First-principles data

formula  symmetry  system  method  remark  result
trigonal HfW5N6  P-31m, #162  -  PBE  -  a 4.990 Å; cell length c 5.820 Å; volumetric mass density 15.63 g/cm3; average nearest-neighbor distance 2.199 Å; separation of the closest pair of atoms 2.187 Å
monoclinic Ga2S3  Cc  (010) surface, 9.5 Å film  LDA  -  valence band maximum below the vacuum level 6.31 eV
L12 Pt3Fe  Pm-3m  (111) surface, 6.7 Å film  r2SCAN  not the ground state  total magnetic moment per atom 1.14 Bohr magnetons per atom
hexagonal NbSiC2  P63mc, #186  substitutional Ta impurity at the Nb site (TaNb), 1 of 8 replaced  r2SCAN  -  density of states N(E) averaged over approximately E_F ± 0.4 eV 0.380 states/eV per atom
orthorhombic GaTaO4  Cmc21, #36  -  revPBE  -  heat of formation -2.23 eV per atom
tetragonal BaCaNb2O6  P4/mmm, #123  -  PBEsol  -  density of states N(E) averaged over approximately E_F ± 0.4 eV 0.244 states/eV per atom
SnSi4C5  R3m  Ge substituting for Si (site 4 of 4), 1 in 16  optB88-vdW  doubtful: it includes the strain energy of another functional's geometry  ΔE_sub 1.31 eV
orthorhombic Hf3ZrO8  Amm2, #38  neutral Hf monovacancy (VHf) (site 1 of 2), 24-atom simulation cell, with respect to the elemental phases  r2SCAN  doubtful: it includes the strain energy of another functional's geometry  formation energy 17.02 eV
monoclinic PdTeSe  C2/m, #12  (001) slab, t_film = 5.8 Å  PBE  -  WF 4.65 eV
rhombohedral InGaAl2O6  R3, #146  -  r²SCAN+D4  -  heat of formation -2.63 eV per atom
cubic Au2S  Pn-3m, #224  neutral interstitial S (S_{i}), 24-atom supercell, Au-rich conditions  PBEsol+D3  doubtful: it includes the strain energy of another functional's geometry  formation energy 0.65 eV
SmAgCu4  F-43m  Pd substituting for Ag, 1 in 4  PBEsol  not the ground state  a 7.086 Å; average nearest-neighbor distance at the 16-coordinate dopant site 2.955 Å; volume change per atom -0.785 %
MnP-type NiSi  Pnma  -  PBEsol  -  density of states N(E) averaged over approximately E_F ± 0.2 eV 0.262 states/eV per atom
trigonal AgCuClBr  P3m1, #156  -  LDA  doubtful: the gap is so narrow that the bands may be inverted  effective mass of electrons 0.12 m_e
triclinic GaAlN2  P1, #1  -  WC  -  calculated maximum gap around the Fermi energy 3.031 eV; calculated gap between the highest occupied and lowest unoccupied levels 3.031 eV
Remeika phase La3Co4Sn13  -  neutral Sn monovacancy (VSn) (12-fold site), 40 atoms per supercell  LDA  -  density of states N(E) averaged over approximately E_F ± 0.4 eV 0.402 states/eV per atom
rhombohedral Ga4AlP4As  R3m, #160  -  SevenNet-l3i5 (machine-learned potential)  -  elastic stiffness constant C44 32.85 GPa; Poisson's ratio ν_H in the Hill approximation 0.276; empirical Vickers hardness estimate 5.694 GPa; isotropic aggregate V_P 5.564 km/s; v_t (polycrystal) 3.097 km/s; elastic Debye temperature θ_D 370.3 K
trigonal CuGaOS  P3m1, #156  (11-20) slab, t_film = 6.9 Å  revPBE  doubtful  WF 4.95 eV
rock-salt TiN  Fm-3m  (110) surface, 4.5 Å film  PBEsol  -  average nearest-neighbor distance 2.046 Å; extent of the slab's atomic coordinates along the surface normal 2.937 Å; separation of the closest pair of atoms 2.000 Å
monoclinic SnSi2  C2/m, #12  neutral Sn on the Si site (SnSi) (next to 3 Si and 1 Sn), 36-atom supercell, Sn-rich conditions  PBE  -  formation energy 0.33 eV
monoclinic AgInI4  P2/m, #10  -  PET-OMAD-S+D3(BJ) (machine-learned potential)  -  lowest optical-branch frequency at the BZ center (negative for an imaginary mode) 38.43 cm^-1
GeHf5N8  I-4  neutral Hf vacancy (site 1 of 2), 28-atom cell  PBE  -  total spin moment per cell 4 μ_B; maximum atom-resolved spin moment 0.526 μ_B
trigonal InScN2  P3m1, #156  (11-20) slab, t_film = 5.3 Å  PET-OMAD-S (machine-learned potential)  -  surface energy per unit area 1.55 J m-2
trigonal TiMoS2Se2  P3m1, #156  neutral S monovacancy (VS) (site 2 of 4), 36 atoms per supercell  PBE+D3(BJ)  -  density of states N(E) averaged over approximately E_F ± 0.4 eV 0.342 states/eV per atom